First-principles data

According to HSE06 hybrid DFT, interstitial-type B defect near the boundary of a SiO₂ layer on Si₃N₄ (1.1 Å into the amorphous Si3N4 from interface 2, bonded to 1 N + 2 O at charge +3, bonded to 1 N + 1 O + 1 Si at charge -1) (remark: one site in one model; shallow levels aren't counted; includes a wider rearrangement of the stack; its rebonding leaves an atom further out short of a bond) has an equilibrium trap charge state with E_F at E_v of a-Si₃N₄ of 3 e and a thermodynamically stable charge state for E_F at the a-Si₃N₄ CBM of -1 e.